{"formula": "ScPdGa intermetallic", "sg": "P6_3/mmc", "xc": "SevenNet-l3i5 (machine-learned potential)", "bulk modulus [GPa]": 110}
{"formula": "Ag3Rh3Ni6Al4", "sg": "Cm", "xc": "r²SCAN", "bulk modulus [GPa]": 176}
{"formula": "LaNi2Ga intermetallic", "sg": "P6_3/mmc", "xc": "r²SCAN", "bulk modulus [GPa]": 92}
{"formula": "Cu7MgS5Se3", "sg": "P3m1", "xc": "SevenNet-0 (machine-learned potential)", "bulk modulus [GPa]": 73}
{"formula": "ordered Rb0.5K0.5PbBi", "sg": "P3m1", "xc": "GGA-PBEsol", "bulk modulus [GPa]": 19}
{"formula": "ruthenium antimonide (RuSb4)", "sg": "C222_1", "xc": "GGA-PBEsol", "bulk modulus [GPa]": 91}
{"formula": "Cu7Cd intermetallic", "sg": "Fm-3m", "case": "at the lattice parameters of Cu7In", "xc": "r²SCAN", "bulk modulus [GPa]": 133}
{"formula": "Ga2Al4As3Sb3", "sg": "P3m1", "xc": "r²SCAN", "bulk modulus [GPa]": 62}
{"formula": "CoPd intermetallic", "sg": "Pmma", "case": "under 20 GPa pressure", "xc": "HSE", "bulk modulus [GPa]": 233}
{"formula": "ordered Cd0.25Zn0.75Se0.5Te0.5", "sg": "Pmm2", "xc": "PET-OMat-S+D3(BJ) (machine-learned potential)", "bulk modulus [GPa]": 52}
{"formula": "TeAsCl", "sg": "P3m1", "xc": "PBEsol+D3", "bulk modulus [GPa]": 44}
{"formula": "LiIrNiGa intermetallic", "sg": "F-43m", "case": "at the lattice parameters of MgIrNiGa", "xc": "GGA-PBEsol", "bulk modulus [GPa]": 104}
{"formula": "scandium tantalum sulfide (ScTaS4)", "sg": "P2/m", "xc": "HSE06+D3(BJ)", "bulk modulus [GPa]": 47}
{"formula": "ordered Mg0.25Cd0.25Zn0.5O", "sg": "R3m", "xc": "MACE-MPA-0 (machine-learned potential)", "bulk modulus [GPa]": 106}
{"formula": "palladium germanide (Pd2Ge)", "sg": "P4/nmm", "xc": "GGA-PBEsol", "bulk modulus [GPa]": 172}
{"formula": "MgGeO3", "sg": "Pnma", "case": "at the lattice parameters of MgSiO3", "xc": "SG4", "bulk modulus [GPa]": 331, "observed": "unstrained MgGeO3 (perovskite, Pnma): bulk modulus 229 GPa"}